An oxygen–hafnium divacancy (VO–VHf) in monoclinic hafnium(IV) oxide [P2_1/c] (3-fold Hf-coordinated O site, mean distance 2.08 Å, total magnetic moment 0 μB for q = -2 and 1 μB for q = -3, metastable configuration for q = -2) was studied in DD-r2SCAN (remark: such values missed their lab check), where its vertical optical ionization energy, electron to the conduction band, initial charge state -3 equals 2.46 eV.